First-principles data

| Formula | Space group | Theory | Result |
|---|---|---|---|
| Mg2In8Sn | P4/mmm, No. 123 | r2SCAN meta-GGA | atomic volume 25.8 A^3/atom |
| TiTa6Ru5 | Cmmm, No. 65 | r2SCAN meta-GGA | free-carrier plasma energy without interband screening 3.38 eV; minimum unscreened ħω_p over polarizations 2.94 eV; lowest-energy plasmon 16.22 eV; percentage of solar radiation absorbed by an opaque slab 39 %; luminous transmittance of a 10 nm thick film 16 %; hyperbolic window width 0.00 eV |